DFT-r2SCAN gives CoLaGe (space group P4/nmm) a shear modulus of 34.5 GPa, a Young's modulus of 87.2 GPa, a Poisson ratio of 0.27, a density of 7.07 g/cm³, a hydrostatic bulk modulus of 61.8 GPa and a universal anisotropy index of 1.2.

DFT-r2SCAN predicts that CuAuZn5 (space group Imma) has an energy of formation of -0.1 eV per atom.

DFT-r2SCAN gives PtSr2Rb3O6 (space group C2/m) a sizes of spin moments (with spin-orbit coupling, Pt) of 0.16 μB.

r2SCAN+U+rVV10 predicts that Fe3(O2)4(PO4)2 (space group P-1) has an electron mass (along a) of 4.8 m_e.

DFT-r2SCAN gives Sn2Pt3Rh (space group Pmc21) an electrons per atom (filled shells, Rh 4d) of 8.5, a band centre from the Fermi level (filled shells, Rh 4d) of -2.24 eV, an electrons per atom (filled shells, Pt 5d) of 9.1, a band centre from the Fermi level (filled shells, Pt 5d) of -3.47 eV, an electrons per atom (filled shells, Sn 5s) of 1.3 and a band centre from the Fermi level (filled shells, Sn 5s) of -8.57 eV.

DFT-r2SCAN gives Al2AgCa6 (space group Immm) a resistivity times mean free path along worst axis of 42.7 ×10⁻¹⁶ Ω m² and a spin polarisation of current of -18 %.

DFT-r2SCAN gives Ir4TiY2Si3 (space group P-4m2) an energy of formation of -1.1 eV per atom.

DFT-r2SCAN predicts that KBO2 (space group R-3c) has an electron density of states mass of 0.59 m_e, an effective density of conduction states at 300 K of 1.1e+19 per cm³, a distance to the next conduction band of 2.16 eV, a hole mass of 3.7 m_e, a hole density of states mass of 3.9 m_e and an effective density of valence states at 300 K of 1.9e+20 per cm³.